crystal	space group	functional	remark	result	observed
AgCaS<sub>3</sub>Y	#12	r²SCAN+D3(BJ)-ATM	-	formation enthalpy -1.9 eV atom⁻¹	-
ordered Sn<sub>0.5</sub>Ge<sub>0.5</sub>	#156	MACE-MPA-0+D3(BJ) (machine-learned potential)	-	min. optical phonon freq. at Γ (imag. as negative) 35.46 cm^-1	-
Ba3GeO5	P-43m	HSE12	-	bulk elastic modulus 78 GPa	-
Cd<sub>2</sub>H<sub>6</sub>Sr	#162	r2SCAN	-	electron effective mass 0.53 m_e	-
Cr<sub>2</sub>Mn	#63	r²SCAN+rVV10	-	volume per atom 11 A^3/atom	-
Br<sub>4</sub>ClILu<sub>2</sub>	#1	rVV10	-	G<sub>H</sub> 6.39 GPa; E<sub>Hill</sub> 16.57 GPa; ν<sub>VRH</sub> 0.297	-
H<sub>2</sub>HfSe	#166	HSE06+D3	-	volume per atom 13 A^3/atom	-
γ-indium(II) selenide	-	rev-vdW-DF2	without LO-TO splitting	maximum zone-center phonon frequency (no LO-TO splitting) 217 cm^-1	highest zone-centre phonon 225 cm⁻¹ (γ (3R), single crystal, A1 nonpolar mode, Raman scattering)